Computed values

Al2 Cu5 in I4/mmm, pressurized to 2.5 GPa
functional: AM05
electronic DOS in a window of about ±0.2 eV centered on the Fermi energy: 0.259 states/eV per atom

CoPtRu2Si5 in P3m1
functional: DFT-PBEsol
remark: doubtful: it relaxed to a cell whose proportions differ from the given one's by over 8%
electronic DOS in a window of about ±0.2 eV centered on the Fermi energy: 0.552 states/eV per atom